Computed values

HSE06 gives Sr$_2$AuSb (space group I4/mmm, #139) an a of 5.594 Å, a unit-cell parameter c of 7.880 Å, a crystal density of 6.653 g/cm3, an average nearest-neighbour interatomic distance of 3.421 Å and a mean bond length at the Sr site for 8-fold coordination of 3.421 Å.
BLYP gives hcp In (space group P63/mmc) a lowest optical phonon frequency at Γ (imaginary shown as negative) of 27.53 1/cm.
r²SCAN gives Cs2AgRhCl6 (space group P-3m1) (-1% biaxial strain in the (10-10) plane) a strain energy per atom of 0.486 meV/atom and an average in-plane stress (tensile positive) of -0.268 GPa.
GGA-PBEsol gives Lu$_2$Zn$_2$AsSbO$_2$ (space group P4mm, #99) (remark: doubtful) an electron effective mass of 0.18 m_e.
GGA-PBEsol predicts that Li$_2$AgPSe$_3$S (space group Cm, #8) has a harmonic mean of the directional hole effective masses of 1.004 m_e, a Voigt–Reuss–Hill shear modulus of 10.90 GPa, an E$_{VRH}$ of 29.65 GPa, a maximum zone-centre phonon frequency ω$_{max}$ of the modelled cell of 501.9 1/cm, a ΔH$_{mix}$ relative to Li$_2$AgPS$_4$ (I$\bar{4}$2m) and Li$_2$AgPSe$_4$ (I$\bar{4}$2m) of -0.111 meV/atom and a ν (Hill average) of 0.360.
r²SCAN predicts that ordered In$_{0.5}$Ga$_{0.375}$Al$_{0.125}$Sb (space group P$\bar{4}$m2, #115) has an E$_f$ of -0.22 eV atom⁻¹.
PBEsol+SOC gives ZrTiSnS$_6$ (space group P3m1, #156) a calculated E$_{gap}$ of 0.42 eV.
r²SCAN-L gives CaScCu$_2$Si$_2$ (space group P$\bar{3}$m1, #164) a density of states within about 0.2 eV of the Fermi energy of 0.439 states/eV per atom.